According to LAK, Pt<sub>4</sub>GaSi (P4/mmm) has an atomic volume of 16.4 Å³ per atom. According to HSE06+D3, CuAgN<sub>2</sub>C<sub>2</sub>O<sub>2</sub> (C2/m) has a maximum phonon frequency at Γ (simulation cell) of 2300 cm^-1. At the GGA-PBEsol level, Ti<sub>3</sub>Nb<sub>2</sub>Pd (P4/mmm) shows a min. optical phonon freq. at Γ (imag. as negative) of 85.47 cm^-1. At the LMBJ level, CsBaAs (P4/nmm) (remark: doubtful) shows an effective mass of electrons of 0.99 mₑ.